A surface Hf atom (bonded to 7 O; 1.8 Å below the adsorbate-free surface's top heavy atom) beside intact adsorbed TaF5 on hydroxylated m-HfO2(-111) slab with 2.3 singly coordinated and 2.3 bridge-bonded OH groups per nm² of surface (coverage 0.76 per nm²) was studied in r²SCAN ΔSCF on r²SCAN+rVV10 geometries (remark: its lab check passed, but had no case like this; partly dissociated, with a bond stretched by over 18%; a bond of the surface opens; less sure for a transition metal in a compound), where its Hf 4f7/2 relative binding energy (substrate line set to zero) equals 0.00 eV, its Hf 4f7/2 XPS shift due to initial-state effects, measured from the substrate's own peak equals -0.12 eV and its core-hole screening contribution to the Hf 4f7/2 BE shift relative to the substrate signal equals 0.12 eV.
An In atom (bonded to 5 O; to 4 O without the defect; 3.88 Å from the defect) at an O vacancy holding two H (charge 0; as two H on metals; the missing O was bonded to 2 In and 2 Ga; nearest metals Ga at 1.8 Å, In at 2.3 Å, Ga at 2.5 Å, In at 2.6 Å and Ga at 3.5 Å) in amorphous In-Ga-O with In:Ga = 3:1 was studied in r²SCAN (remark: not checked against measurements; a learned potential made the glass; with the core hole its sign may differ), where its initial-state In 1s core-level binding energy shift relative to the In average in the defect-free film equals 0.20 eV and its initial-state In 1s core-level shift (CLS) from the same atom's binding energy in the pristine structure equals 0.00 eV.
Within DD-PBE0 on HSE06 geometries, Ti_Ga–Li_Ga in β-gallium(III) oxide (C2/m, No. 12) (charge +1, spin 1, on the Ga site with 4 O at a mean 1.84 Å and the Ga site with 6 O at a mean 2.00 Å, about C1 symmetry, nucleus: Ga with 4 O at 1.82 to 1.89 Å, 1.89 Å from the atom with the most spin) (remark: the isotropic part lacks core polarization) is found to have a ⁶⁹Ga isotropic hyperfine coupling of -39.1 MHz and a ⁶⁹Ga anisotropic hyperfine parameter b (A∥ = a + 2b) of 0.63 MHz.
Within RPBE-D3//r²SCAN+rVV10, SiH3(NiPr2)* on rutile SnO2(110) fluorinated with 4.7 on-top and 4.7 bridging F per nm² (coverage 0.78 per nm², intact) (remark: not checked against measurements; the gap nearly closes, so it's sensitive to the cell and method; depends on the slab's thickness; at best metastable, as a reacted form is lower in r2SCAN+rVV10) is found to have an E_ads (negative for stable adsorption) of -1.26 eV.
the wet-etch scission of the Si-O linkage of the low-k or silane-monolayer model cluster Si(C(CH3)3)(OH)2-OSiH3 by HF in the presence of H3O⁺ (3 further explicit waters, etchant at 1 mol/L, its parts already together, associative path) was studied in ωB97M-V/SMD//B3LYP-D4 (remark: this method missed its lab check), where its maximum Gibbs energy rise from the reactants or any minimum to a later transition state at 25 °C equals 75.6 kJ/mol and its base-10 logarithm of the per-bond Eyring rate in s⁻¹ at 25 °C and a pre-associated etchant concentration of 1 mol L⁻¹ equals -0.4.
gaseous V(OiPr)2 (name: diisopropoxovanadium) was studied in G0W0@ωB97X-D3(BJ)//ωB97X-D3(BJ) (remark: not checked against measurements), where its binding energy of occupied level 13 counted down from the HOMO, degenerate levels counted once equals 16.3 eV, its binding energy of occupied level 14 counted down from the HOMO, degenerate levels counted once equals 19.0 eV, its binding energy of occupied level 15 counted down from the HOMO, degenerate levels counted once equals 19.3 eV, its binding energy of occupied level 16 counted down from the HOMO, degenerate levels counted once equals 22.4 eV, its binding energy of occupied level 17 counted down from the HOMO, degenerate levels counted once equals 24.2 eV and its binding energy of occupied level 18 counted down from the HOMO, degenerate levels counted once equals 29.8 eV.
α-Ga2O3:Ti (R-3c) with Ti_Ga on 3.12% of Ga sites, 1.3×10²¹ cm⁻³ (periodic array of neutral dopants, at the undoped r2SCAN lattice, site symmetry 1, no spin-orbit coupling) was studied in LAK on r²SCAN geometries (remark: not checked against measurements; another form is close in energy, and other methods may prefer it), where its conduction-band velocity normalised to the undoped value, after correction for supercell folding, at the energy to which one electron per dopant would fill the band equals 0.96, its conduction-band spectral weight after unfolding, at the energy one electron per impurity atom would reach equals 90 %, its fraction of conduction-band weight on titanium at the level one electron per dopant would fill to equals 4.5 % and its host CB weight on the substitution site before doping (at E_F for one electron per dopant) equals 1.7 %.
a Ge dangling bond (backed by two Si and one Ge) with N in place of the Ge near the interface of SiO2 on relaxed Si0.75Ge0.25(001) (0.9 Å into the Si0.75Ge0.25 from interface 1) was studied in HISS (remark: one site in one model; shallow levels aren't counted), where its charge state stable throughout the band gap of Si0.75Ge0.25 equals 0.00 e.
gaseous YCl3(NCMe)⁻ (doublet, rearranged, anion of: (acetonitrile)trichloroyttrium) was studied in ωB97X-D3(BJ), where its shortest Y–Cl interatomic distance equals 2.526 Å and its internuclear separation R(Y–N) equals 2.320 Å.
the reaction 5 Ti(CH3CH(CH3)O)4(g) + 3/2 Si3H8(g) → Ti5Si3(s) + 20 CH3C(CH3)O(g) + 13 H2(g) + 3/2 SiH4(g) was studied in rev-vdW-DF2 (remark: this method missed its lab check, putting depositions too far uphill), where its ΔE_el for the reaction equals 29.08 eV, its Gibbs free energy of reaction at 200 °C and 1 bar partial pressure of each gas equals 5.40 eV, its Gibbs free energy of reaction at 300 °C and 1 bar partial pressure of each gas equals 1.22 eV and its Gibbs free energy of reaction at 400 °C and 1 bar partial pressure of each gas equals -2.94 eV.
Within r²SCAN, N on O's site next to a vacancy of O in α-SnO (P4/nmm) (charge -1, C1 but nearly C2 symmetry, local vibrational mode: the only one) (remark: may lie within the host's longitudinal optical band) is found to have a kinetic energy distribution (KED) fraction for the N atom in the defect of 0.74, a mode kinetic energy fraction on the larger contributor of 2 nearby O atoms of 0.09, a fraction of the mode's kinetic energy on a nearby O atom (smaller contribution of 2 such atoms) of 0.08 and an angle of the mode eigenvector to the crystallographic c axis at the defect's nitrogen atom of 84 degrees.
a vacant O site near the interface of orthorhombic-phase Hf0.5Zr0.5O2(100) on amorphous SiO2 (5.7 Å into the amorphous SiO2 from interface 1) was studied in TASK (remark: one site in one model; a metastable level in HSE06; includes a wider rearrangement of the stack; the same calculation in HSE06 missed its lab check), where its CTL (+2/+1) relative to the o-Hf0.5Zr0.5O2 VBM equals 2.92 eV and its CTL (+1/0) relative to the o-Hf0.5Zr0.5O2 VBM equals 3.31 eV.
Within TASK, As-vacancy defect near the interface between HfO2 and GaAs(110) (5.0 Å into the GaAs from interface 1, the upper (110) face of GaAs against HfO2, at a site bonded to 4 Ga) (remark: one site in one model; the defect moves or rebonds away from this site; the same calculation in HSE06 missed its lab check) is found to have an ε(-1/-3) − E_VBM, GaAs of 0.78 eV.
A substrate-free layer, 3.14 nm thick, parallel to the (001) plane of iridium monosilicide (Pnma, No. 62) (40 atomic layers, both faces Si-terminated and cut 0.89 Å above the next Ir layer) was studied in r²SCAN (remark: this method missed its lab check on elements' work functions), where its work function equals 4.88 eV.
a slab model of the orthorhombic Pca21 Hf0.5Zr0.5O2 (011) surface (free-standing, 8 cation layers) (polar axis c, Hf and Zr in alternate planes, with 3 H2O taken up on each face and 1 × (H⁺ taken off on the positive face and H⁺ added on the negative face) per 37 Å² cell) was studied in PBEsol on r²SCAN+rVV10 geometries (remark: not checked against measurements), where its surface energy σ (mean of both faces, relative to the crystal and free H2O at 0 K) equals -0.25 J/m2 and its energy with respect to the bulk monoclinic (P21/c) phase and isolated H2O at 0 K equals -18.1 meV per cation.
Within DD-r²SCAN, Zr_Si–Ge_Si in quartz (silica) (P3_221, No. 154) (net spin 0 μB at charge 0 and 1 μB at charge -1) (remark: the same atoms are lower as another defect; the pair isn't bound at some charges; one vibration describes it poorly; such values missed their lab check) is found to have a Huang–Rhys factor in charge state 0, starting from the geometry of charge state -1 of 160, a 1D effective phonon energy ħΩ, charge 0, 0/-1 CCD of 20 meV, a 1D effective phonon energy ħΩ, charge -1, 0/-1 CCD of 24 meV and a spectral width of the emission at T = 0 K (h⁺ capture, initial q = -1) of 0.67 eV.